With r2SCAN, we obtain for Ag2CdO4 [I4_1/a, no. 88] a conduction-band polaron mass of 2.9 m_e.